Calculated properties

r²SCAN molecular dynamics gives the recoil ejection of Cl from the surface of Cl-modified Si(100) (3.4 Cl atoms/nm² added to the clean p(2×2) buckled-dimer surface) (single trajectory, topmost Cl bonded to 1 surface Si atom and given 5.085 eV of kinetic energy along the outward normal, 1.18 nm² supercell, T = 0 K) a rise of the Cl (at 10.14 fs) of 0.51 Å, a rise of the Cl (at 22.5 fs) of 1.04 Å, a rise of the Cl (at 37.86 fs) of 1.57 Å, a rise of the Cl (at 57.89 fs) of 2.08 Å and a rise of the Cl (at 81.65 fs) of 2.56 Å.
transition-state theory on rev-vdW-DF2//r²SCAN+rVV10 (no better than guessing on published processes) predicts that the initial uptake of MoO2Br2 with no inhibitor on clean Co(0001) compared with amorphous SiO2 with an OH density of 4.1 nm⁻² (precursor pressure at the surface 10 Pa) (remark: this method missed its lab check on sticking probabilities; first steps on ideal surfaces, not a film's selectivity; one patch of a glass that a learned potential made; the limits are for a further step that takes 1 s or no time; the slab has a lower form; this approach missed its lab check on selectivity; uptake on Co(0001) may be too high) has a lower limit of log10 of the uptake rate on Co(0001) over that on SiO2 (250 °C) of 3.4, a lower limit of log10 of the uptake rate on Co(0001) over that on SiO2 (400 °C) of 3.8, a lower limit of log10 of the uptake rate on Co(0001) over that on SiO2 (550 °C) of 3.2, a upper limit of log10 of the uptake rate on Co(0001) over that on SiO2 (250 °C) of 6.5, a upper limit of log10 of the uptake rate on Co(0001) over that on SiO2 (400 °C) of 6.2 and a upper limit of log10 of the uptake rate on Co(0001) over that on SiO2 (550 °C) of 5.2.
LAK on r²SCAN geometries gives an O atom (bonded to 1 In and 2 Ga; to 2 In and 2 Ga without the defect; 2.57 Å from the defect) at an O vacancy holding one H (charge +1; as H on metal; the missing O was bonded to 1 In and 2 Ga; nearest metals Ga at 1.7 Å, In at 2.2 Å, Ga at 2.4 Å, Ga at 2.7 Å and Ga at 3.5 Å) in amorphous In-Ga oxide (In:Ga = 3:1) (remark: such values missed their lab check; a learned potential made the glass) a quadrupole coupling C_Q of ¹⁷O of 4.96 MHz.
TASK predicts that C40 NbSi2 (remark: not checked against measurements) has a Fermi surface area summed over both spins of 15.1 Å⁻², a mean Fermi velocity of 5.28 ×10⁵ m/s and a density of states at the Fermi level of 0.307 states/(eV atom).
r²SCAN+rVV10 predicts that the reaction WCl5 → WCl4* + Cl* at a full inhibitor layer of acetylacetone (enol) (bound by Hacac → C5H7O2* + ½ H2; 2.7 per nm²) on W (110), bare (1.48 nm² surface unit cell) (remark: not checked against measurements) has a reaction energy (from the separated reactants to the adsorbed products) of -0.74 eV.
r2SCAN gives an O atom (bonded to 2 In and 1 Zn; 3.19 Å from the defect) at interstitial H (charge +1; as a hydroxyl; nearest metals Ga at 2.3 Å, Ga at 2.7 Å, In at 2.8 Å, Zn at 2.9 Å and In at 3.0 Å) in melt-quenched amorphous InGaZnO4 (quench rate 3 K/ps) (remark: such values missed their lab check; a learned potential made the glass; includes a lasting rearrangement of the glass) a quadrupole coupling C_Q of ¹⁷O of 5.00 MHz and a field-gradient asymmetry η of 0.21.
ωB97M-V//ωB97X-D3(BJ) predicts that gaseous IrCp(N2) (name: (cyclopentadienyl)(dinitrogen)iridium) (remark: not checked against measurements) has a vertical ionization energy of 6.75 eV, an adiabatic ionization energy of 6.56 eV, a vertical electron affinity of 0.90 eV, an adiabatic electron affinity of 1.13 eV and an anion vertical detachment energy of 1.26 eV.
rev-vdW-DF2 gives SiH4 adsorbed on Mo(110) precovered with 5.3 Cl per nm² (1.12 nm² cell) (remark: the layer rearranges into a higher form than its reference, and a lower one may exist; it may split as it lands) a net Bader charge on the adsorbate of -0.60 e, a work function change on adsorption of -0.01 eV and a highest harmonic wavenumber of the adsorbate of 2147 cm-1.
r²SCAN+rVV10 gives boron-doped wurtzite Al0.75Sc0.25N (8.33% of cation sites) ((0001)-oriented film at -3% biaxial strain, single Al32Sc12B4N48 special quasirandom structure) (remark: not checked against measurements) a longitudinal sound speed along c at open circuit of 9.96 km/s.
r2SCAN gives an O atom (of a hydroxyl; neighbours Zn at 1.94 Å (which has 4 O), Zn at 2.08 Å (4 O), Zn at 2.12 Å (4 O); H at 0.967 Å; 0.97 Å from the defect) at interstitial H (charge +1; as a hydroxyl; nearest metals Zn at 2.4 Å, Zn at 2.6 Å, Zn at 2.6 Å, Zn at 2.6 Å and Zn at 2.7 Å) in amorphous Ga-Zn mixed oxide with a molar Ga-to-Zn ratio of 1:5 (remark: such values missed their lab check; a learned potential made the glass) a quadrupole coupling C_Q of ¹⁷O of -6.40 MHz and a field-gradient asymmetry η of 0.62.
HSE06 ΔSCF on r²SCAN geometries gives S on O's site next to a vacancy of O in wurtzite ZnO in P63mc (charge 0, atom: O with 4 Zn at 1.96 to 1.97 Å, 3.3 Å from the defect) (remark: such values missed their lab check) a core-level O 1s binding-energy shift (relative to the perfect crystal) of -0.07 eV.
ωB97M-V//ωB97X-D3(BJ) gives the gas-phase dissociative electron attachment e⁻ + HfMeCl3 → HfCl3⁻ + CH3 (remark: not checked against measurements) a thermochemical threshold energy at 0 K of 2.07 eV.
r²SCAN+rVV10 gives the reaction O-H* + BCl3 → O-BCl2* + HCl (first ligand exchange) on hydroxylated monoclinic-phase ZrO2 (-111), bridging OH site density 4.5 per nm² (surface cell area 1.33 nm²) (remark: other bonds change too) a zero-point correction to the reaction energy (from the separated reactants to the separated products) of -0.09 eV.
r2SCAN predicts that the Ta–H complex (Ta_Hf–H_i) in ordered Hf0.5Zr0.5O2 in Pc (polar orthorhombic polymorph, Hf/Zr ordered in alternate (001) layers, net charge -2, local symmetry C1) has a bond length H-Ta (at the defect) of 1.791 Å and a net spin moment of 0 μB.
r²SCAN with semicore states predicts that an In atom (bonded to 6 O at 2.11 to 2.44 Å) in amorphous phase of In-Ga-Zn-O with 3:2:1 cation stoichiometry (defect-free, melt-quenched sample 1) (remark: such values missed their lab check, which had only other elements; a learned potential made the glass) has a quadrupole coupling C_Q of ¹¹⁵In of -228 MHz.
HSE06 predicts that the Mg–vacancy complex (Mg_Si–V_O) in α-quartz SiO2 (charge -1, spin 1/2, about C1 symmetry, nucleus: O with 2 Si at 1.61 Å, 1.61 Å from the atom with the most spin) has a net p spin on the atom (in its PAW sphere) of 0.036 electrons.
r²SCAN+rVV10//rev-vdW-DF2 predicts that the reaction Co(iPr-amd)* → Co(CH3CH(CH2)NC(CH3)NCH(CH3)CH3)* + H* on Co/Si-terminated CoSi(100) (iPr-amd: N,N'-diisopropylacetamidinate) (remark: the same calculation in rev-vdW-DF2 missed its lab check; the energy of spin polarization is rev-vdW-DF2's; the slab's lower magnetic state isn't used) has an activation barrier from the adsorbed reactant of 0.98 eV.
r²SCAN+rVV10 gives the removal of one surface atom as CuF2(g) on F-adsorbed Cu(111) (θ = 27.3 F/nm², initially adsorbate-free surface) (surface unit cell of 0.66 nm²) (remark: not checked against measurements; a rebuilt layer, which a real surface needn't reach; an upper bound) a removal energy (at the easiest site found, with any ligands taken from the surface) of 3.52 eV.
DD-PBE0 predicts that N_O in amorphous In-Ga-Zn-O (In:Ga:Zn = 2:2:1) (at an O site with original In–O bond lengths of 2.04, 2.06 and 2.07 Å, EF at the CBM, referenced to ½N2 and ½O2) (remark: a learned potential made the glass; not checked against measurements, and a related check on crystals missed; a single hole may be bound too weakly; one site in one model) has a formation energy (charge 0) of 4.87 eV.
scalar-relativistic ωB97M-V predicts that the potassium–lead neutral-atom pair in isolation (lowest potential curve found, separated-atom asymptote set to zero) (remark: not checked against measurements) has an interaction energy (0.7 Å apart) of 737.0 eV, an interaction energy (0.8 Å apart) of 450.9 eV and an interaction energy (0.9 Å apart) of 287.6 eV.
LAK on r²SCAN geometries gives an O atom (bonded to 1 In and 3 Ga; to 1 In and 2 Ga without the defect; 3.02 Å from the defect) at interstitial H (charge -1; as a hydroxyl; nearest metals Ga at 2.3 Å, Ga at 2.5 Å, In at 2.7 Å, Ga at 2.9 Å and In at 3.1 Å) in amorphous In-Ga mixed oxide with a molar In-to-Ga ratio of 1:2 (remark: such values missed their lab check; a learned potential made the glass; metals trap two of the electrons, and in HSE06 such forms are almost never as stable as charge +1) a quadrupole coupling C_Q of ¹⁷O of -3.44 MHz.
a collision-limit estimate on r²SCAN-D4//PBE0-D3(BJ) predicts that the gas-phase reaction HfCl(OiPr)3 → HfCl(OiPr)2 + OiPr (remark: not checked against measurements) has a log10 of an upper bound on the high-pressure rate constant in s⁻¹ (200 °C) of -33.3, a log10 of an upper bound on the high-pressure rate constant in s⁻¹ (300 °C) of -23.9 and a log10 of an upper bound on the high-pressure rate constant in s⁻¹ (400 °C) of -17.4.
vdW-DF2 gives Si2Cl6/H(1 ML, fcc)/Ru(0001) (adsorbed as the whole molecule, 0.99 per square nanometre) (remark: not checked against measurements) an adsorption energy (negative if bound) of -0.47 eV.
HSE06 gives an N atom (bonded to 2 Si at 1.64 to 1.68 Å with an angle of 130°; 0.2 Å into the amorphous Si3N4 from the interface) in a stack of Si3N4 on Si(001) (remark: one small model of the interface) an intrinsic-atomic-orbital (IAO) charge of N (ground state) of -1.14 e.